Simulation summary

trigonal Si3N4(10-10) covered by Hf(10-11) by r2SCAN+rVV10 with HSE06 band edges (remark: this method failed a lab check: a barrier's change between two metals on one substrate) → Schottky barrier to the conduction band 3.75 eV, Schottky barrier to the valence band 2.39 eV
monolayer SnS2 on V(100) by r2SCAN+rVV10 with HSE06 band edges (remark: the sheet didn't stay whole; this method failed a lab check: a barrier's change between two contacts, against spectra) → Schottky barrier to the conduction band 0.772 eV, Schottky barrier to the valence band 1.691 eV
ZrZn2/AlGaN2(10-10) stack by r2SCAN with HSE06 band edges (remark: this method failed its lab check) → Schottky barrier to the conduction band 1.23 eV, Schottky barrier to the valence band 2.95 eV
TaN/Ga2AsSb(110) stack by r2SCAN with HSE06 band edges (remark: this method failed a lab check: a barrier's change between two contacts on one III–V crystal; this method failed a lab check: a barrier's change between two nitrides or other such compounds on Si or Ge) → Schottky barrier to the conduction band 0.24 eV, Schottky barrier to the valence band 0.18 eV
amorphous Al0.5Si0.5O1.07N0.46/4H-SiC stack by r2SCAN with hybrid band edges (remark: a learned potential made the glass; this method failed a lab check: barrier for electrons) → conduction band step from the semiconductor to the insulator 1.507 eV
ML GaTe on an Os(0001) electrode by r2SCAN+rVV10 with HSE06 band edges (remark: this method failed a lab check: a barrier's change between two contacts, against spectra) → Schottky barrier to the conduction band 0.794 eV, Schottky barrier to the valence band 1.328 eV
YCu2/H-terminated diamond(111) stack by r2SCAN with HSE06 band edges (remark: this method failed its lab check) → Schottky barrier to the conduction band 3.56 eV, Schottky barrier to the valence band 1.74 eV
In2Ge2O7(010) covered by Ta2Se(001) by r2SCAN+rVV10 with HSE06 band edges (remark: this method failed a lab check: a barrier's change between two metals on one substrate) → Schottky barrier to the conduction band 0.34 eV, Schottky barrier to the valence band 3.53 eV
TiSi/Cd2SeTe(001) stack by r2SCAN with HSE06 band edges (remark: this method failed a lab check: a barrier's change between two contacts on one III–V crystal; this method failed a lab check: a barrier's change between two nitrides or other such compounds on Si or Ge) → Schottky barrier to the conduction band -0.20 eV, Schottky barrier to the valence band 1.30 eV
MoSi2 on Si(111), with segregated In by r2SCAN with HSE06 band edges (remark: this method failed its lab check) → Schottky barrier to the conduction band 0.60 eV, Schottky barrier to the valence band 0.52 eV
As2O5(100) covered by PtSi(101) by r2SCAN+rVV10 with HSE06 band edges (remark: this method failed a lab check: a barrier's change between two metals on one substrate) → Schottky barrier to the conduction band 0.14 eV, Schottky barrier to the valence band 3.65 eV
ZnSnAs2(101) covered by In(101) by r2SCAN+rVV10 with HSE06 band edges (remark: this method failed a lab check: a barrier's change between two metals on one substrate) → Schottky barrier to the conduction band 0.20 eV, Schottky barrier to the valence band 0.45 eV